Simulation summary

Crystal  System  Method  Remark  Result
H-covered Si(001)-2×1  reaction GeH4(g) + H* → GeH3* + H2(g) (exchange with a surface group; the molecule's Ge atom gives one of its own H atoms to the leaving group, and takes the surface's) at a surface Si atom, 2.36 nm² cell  transition-state theory on HSE06-D3(BJ)//r2SCAN+rVV10  not checked against measurements  log10 of the rate in s⁻¹ per unoccupied site for gas-phase reactant at 1 Torr crossing the barrier at 400 °C -9.1; log10 of the rate in s⁻¹ per unoccupied site for gas-phase reactant at 1 Torr crossing the barrier at 600 °C -5.8; log10 of the rate in s⁻¹ per unoccupied site for gas-phase reactant at 1 Torr crossing the barrier at 800 °C -3.7; log10 of the rate in s⁻¹ per unoccupied site for gas-phase reactant at 1 Torr crossing the barrier at 1000 °C -2.2; log k (base 10, s⁻¹) referenced to the adsorbed state, T = 400 °C -2.0; log k (base 10, s⁻¹) referenced to the adsorbed state, T = 600 °C 1.6
interstitial O in a stack of amorphous HfO2 between Ru(0001) electrodes  3.5 Å inside the electrode from interface 1, 10.5×10¹³ per cm²  HSE06  one site in one model; run without spin; not checked against measurements  formation energy with E_F at the electrode Fermi level, relative to O2 molecules 1.07 eV
interlayer of fluorine (8.2 atoms/nm²) sandwiched between the Al-terminated and Al2-terminated (110) surfaces of θ-phase CuAl2  listed from the bottom up, close-packed rows parallel  r2SCAN + Landauer transport  this method missed its lab check on sharp joins of pure metals; an idealized interface  specific resistance 1.23 fΩ m²; electron reflection coefficient R (mean) 52.5 %; conductance per area from the Landauer formula 0.4254 ×10¹⁵ S/m²
B31 nickel monosilicide  point defect P_Ni  PBEsol  not checked against measurements  change in defect formation energy at -1.5% volumetric strain under hydrostatic deformation 132 meV; change in defect formation energy at +1.5% volumetric strain under hydrostatic deformation -131 meV; ΔE_f at -2% biaxial strain in the (001) plane -55 meV; ΔE^f (σ ∥ [100], ε = -1%) -72 meV; ΔE^f (σ ∥ [100], ε = +1%) 66 meV